Computed values

SiC (P3m1, no. 156) / rSCAN / calculated maximum bandgap in the neighbourhood of the Fermi energy: 2.144 eV / calculated energy gap between occupied and unoccupied states: 2.144 eV; vs measured: SiC (α, P63mc): band gap = 3.03 eV
ordered Mg₀.₅Cd₀.₅SnSi₂O₆ (C2, no. 5) / GGA-PBEsol / energy of mixing ΔE_mix (reference states: CdSnSi₂O₆ and MgSnSi₂O₆, both in space group C2/c): 5.537 meV per atom